Calculated properties

crystal	space group	system	theory	remark	result	experiment
Sc2CrN2O2	P-6m2	-	HSE06 hybrid DFT	-	magnetic moment 0.25 μB/atom	-
Mg2SnGeO6	R3	-	rigid-ion Morse (force field)	-	shear modulus (VRH average) 78.97 GPa; E_Hill 204.3 GPa; elastic stiffness constant C11 328.6 GPa; elastic stiffness constant C12 130.4 GPa; elastic stiffness constant C13 85.15 GPa; elastic stiffness constant C33 251.3 GPa	-
Si3Ge2Sn	P3m1	-	DFT (PBEsol)	-	D(E) averaged from about 0.2 eV below to about 0.2 eV above EF 0.081 states/eV per atom	-
WMoS2Te2	P3m1	+4.5% biaxial strain in the (0001) plane	PET-OMat-S+D3(BJ) (machine-learned potential)	without LO-TO splitting	highest phonon wavenumber at q = 0 (without LO–TO splitting) 383 cm^-1	-
HfTi3O8	Cmmm	+3% biaxial strain in the (100) plane	SevenNet-l3i5+D3(BJ) (machine-learned potential)	-	strain energy Es 31.55 meV atom⁻¹; ⟨σ∥⟩ (tension positive) 14.38 GPa	-
Y2NiB10	Pbam	-	DFT (PBE)	-	E_form -0.51 eV atom⁻¹	-
HfSnO4	R-3m	-	GW (G₀W₀@PBE)	-	theoretical bandgap energy 3.17 eV	-
Rb5Cd2As3	I4/mmm	-	MS2	doubtful: it includes the strain energy of another functional's geometry	E_form -0.17 eV atom⁻¹	-
germanium(IV) oxide	P43212	-	PBE0@PBE	-	theoretical bandgap energy 6.08 eV	GeO2 (rutile, P42/mnm): band gap = 4.68 eV
spinel CuNi2S4	-	-	DFT (PBE)	-	D_calc 4.647 g/cm3; average distance from each atom to its closest neighbor 2.280 Å; cell length a 9.597 Å; mean distance d_avg of the 6 nearest atoms from the Ni site 2.291 Å	density = 4.76 g/cm³ (fletcherite), a = 9.52 Å (fletcherite)
Pb2CGe	Cm	-	PET-MAD-S 1.6 (machine-learned potential)	without LO-TO splitting	highest phonon wavenumber at q = 0 (without LO–TO splitting) 492 cm^-1	-
Nb3Cr2N5	C2/m	+2.4% biaxial strain in the (100) plane	MACE-MPA-0 (machine-learned potential)	-	volume per atom 10.6 Å^3/atom	-